First-principles data

Calculations on N_O in amorphous In-Ga-Zn-O (In:Ga:Zn = 3:2:1) (O site originally coordinated by Ga (1.97 Å) and three In (2.12, 2.19 and 2.22 Å)) with HSE06 (relaxed in HSE06) (remark: a learned potential made the glass; not checked against measurements, and a related check on crystals missed; one site in one model) yield an effective electron–electron correlation energy U of 0.48 eV.
With RPBE//rev-vdW-DF2, we obtain for the reaction Al(N(CH3)2)(CH3)2* → Al(N(CH3)2)(CH3)* + CH3* on Mo(111) (remark: this method puts whole depositions too far uphill) a reaction energy at infinite separation of the adsorbed species of 0.00 eV.
With PBEsol (partly with r2SCAN force constants) + T-matrix and Boltzmann transport, we obtain for Ni(i) in alpha-Al2O3 (space group R-3c, No. 167) (orientation-averaged, defect charge +2, spin moment 2 μ_B, concentration 1·10²⁰ cm⁻³, neglecting scattering by free electrons and holes) (remark: the same calculation in r2SCAN missed its lab check on dopants that give free carriers; the defect's scattering is probably a little low; leaves out scattering by the defect's spin or reorientation) a loss of lattice thermal conductivity (LTC) at room temperature of 22 % and a defect-induced thermal resistivity at room temperature of 8.0 m K/kW.
Calculations on the aqueous cleavage of the Si-O bond of Si(SiH3)3-OH (a cluster model of silicon) by HF2⁻ (3 additional explicit water molecules, 1 M etchant, associative mechanism) with PBE0-D3(BJ)/SMD//B3LYP-D4 (remark: this method missed its lab check) yield a Gibbs free energy barrier at 25 °C (largest rise from the reactants or any preceding minimum) of 59.2 kJ/mol and a base-10 logarithm of the per-bond Eyring rate in s⁻¹ at 25 °C and an etchant concentration of 1 mol L⁻¹ of 2.4.
With r2SCAN+rVV10, we obtain for tetraisopropoxohafnium adsorbed on β-Si3N4(0001) with 6.0 OH/nm² and 6.0 NH/nm² (1.50 nm² of surface per supercell) (remark: not checked against measurements; the slab has a lower form) an adsorption energy for molecular (undissociated) adsorption, negative if favourable of -1.71 eV.
With r2SCAN on r2SCAN+rVV10 geometries, we obtain for an O atom (bonded to C and In) of gaseous isopropoxodimethylindium (InMe2(OiPr)) (in the isolated-molecule limit) an initial-state Bader charge of O (no core hole) of -1.19 e and an atoms-in-molecules (AIM) charge on O with the core vacancy present and its charge counted of -0.70 e.
Calculations on HCl-induced scission of the Si–O linkage of Si(OH)3-OH in the aqueous phase (3 more waters included explicitly, 1 mol dm⁻³ etchant with its components already associated, proceeds associatively) with ωB97M-V/SMD//B3LYP-D4 (remark: this method missed its lab check; the change with temperature is unreliable) yield a Gibbs free energy barrier at 80 °C (largest rise from the reactants or any preceding minimum) of 80.7 kJ/mol and a decadic logarithm of the Eyring–Polanyi rate per bond in s⁻¹ at 80 °C with the pre-formed etchant complex at 1 mol dm⁻³ of 0.9.
Calculations on RuOF(ads) → RuO(ads) + F(ads) on Ru(0001) at a B precoverage of 23.6 nm⁻² (slab area 1.02 × 10⁻¹⁴ cm² per cell) with harmonic transition-state theory on optB88-vdW//rev-vdW-DF2 (remark: the same calculation in rev-vdW-DF2 missed its lab check on clean surfaces' barriers; the surface itself rearranges; the layer rearranges into a lower form than its reference; the layer has a lower arrangement that the search missed; the search may have missed a lower arrangement of the layer; only an estimate, as no saddle converged) yield a log10 of the site-normalized backward rate constant in s⁻¹ at unit coverages, 300 °C of 3.6.
Calculations on the band of the rock of CH3 bonded to N (mixed with the antisymmetric deformation of CH3 bonded to N; the 2nd highest in wavenumber of 5 such; one mode per cell) at the reacting site after the step O-H* + SiMe2(NMe2)2 → O-SiMe(NMe2)2* + CH4 on hydroxylated α-cristobalite SiO2(101) (single silanols, 4.9 OH/nm²) (computational cell 1.6 nm² in area) with r2SCAN+rVV10 (remark: not checked against measurements; the product may have lower forms) yield an IR intensity per cell with the field normal to the surface of 1.1 km/mol.
With DFT-HSE06, we obtain for interstitial hydrogen close to the interface of SiO2 with the (001) face of silicon (model 2) (0.1 Å on the Si side of interface 2, coordinated by 2 Si at charge +1 and by 1 Si at charge -1) (remark: one site in one model; this method missed its lab check; includes rebonding) a vertical charge transition level above the Si VBM (charge +1 → 0) of 1.10 eV, an energy gained by relaxing the defect in charge state 0 from the geometry of charge state +1 of 0.47 eV, a vertical charge transition level above the Si VBM (charge 0 → +1) of 0.01 eV, an energy gained by relaxing the defect in charge state +1 from the geometry of charge state 0 of 0.62 eV and an offset ΔQ of the potential energy minima in the configuration coordinate diagram, +1/0 of 3.7 amu^½ Å.
Calculations on an unsupported (112) nanosheet comprising 8 cationic layers of t-HfO2 (P42/nmc) (indexed in a 3.6 × 3.6 × 5.2 Å basis, double-sided replacement of oxygen with NH, 3 per side per 36 Å² cell) with one-shot HSE06 on r2SCAN+rVV10 orbitals and geometries (remark: not checked against measurements; sensitive to the arrangement of H; the k-mesh can miss a band edge) yield a χ (bulk CBM, two-surface average) of -0.12 eV.
Calculations on Ge(Y) in orthorhombic YF3 (space group Pnma, No. 62) (dopant-favourable growth limit, (Δμ_Ge, Δμ_Y) = (0, -7.87) eV with respect to the elements) with r2SCAN with HSE06 band edges (remark: an unsure finite-size correction; not checked against measurements) yield a ΔE_f(q = -3) with the Fermi energy at the VBM of 24.65 eV.
Calculations on a single Sc vacancy on Al3Sc(211) (L12 structure, Al/Sc termination) (unreconstructed surface, lowest-energy termination) with DFT-PBEsol (remark: the same calculation in r2SCAN missed its lab check on pure metals' adatoms) yield a migration barrier parallel to [01-1] of 2.04 eV, a diffusion activation energy parallel to [01-1], including the defect formation energy, for the stoichiometric crystal at 300 °C of 2.61 eV and a diffusion barrier along [01-1] measured from the lowest-energy metastable state on the pathway of 1.20 eV.
With LAK ΔSCF on r2SCAN geometries, we obtain for an O atom (neighbours Ga at 1.85 Å (which has 5 O), In at 2.18 Å (6 O), In at 2.27 Å (6 O), In at 2.45 Å (4 O); 2.81 Å from the defect) at interstitial H (charge -1; as H on metal; nearest metals In at 1.8 Å, Zn at 2.0 Å, Ga at 2.9 Å, Ga at 3.0 Å and Ga at 3.2 Å) in InGaZnO4 in the amorphous phase (remark: not checked against measurements; a learned potential made the glass; usually not the lowest form at this charge; includes a lasting rearrangement of the glass; without the cell's charged background, about 0.2 eV higher per unit of positive charge) a XPS chemical shift ΔE_b of the O 1s level relative to its mean in the defect-free film of -0.03 eV.
Calculations on the exchange of a solute Al atom with a neighboring Nb vacancy in Nb (space group Im-3m, No. 229) (jump vector (0.5, 0.5, 0.5) in fractional coordinates, jump length 2.86 Å) with r2SCAN + a wind-force scattering model (remark: this method missed its lab check; its sign is often wrong in transition metals) yield a wind effective valence times resistivity, K, with the current parallel to the atomic jump (negative sign for a wind force along the electron flow) of 62 micro-ohm cm.
With DFT-PBEsol, we obtain for yttrium-doped tetragonal Hf0.5Zr0.5O2 (space group P42/nmc) with Y on 6.25% of its cation sites and compensating vacancies on 1.56% of its O sites (zero pressure, one Hf15Zr15Y2O63 SQS) a short lattice constant of the pseudocubic cell of 5.072 Å, an intermediate pseudocubic lattice parameter of 5.081 Å and a longest pseudocubic lattice constant of 5.152 Å.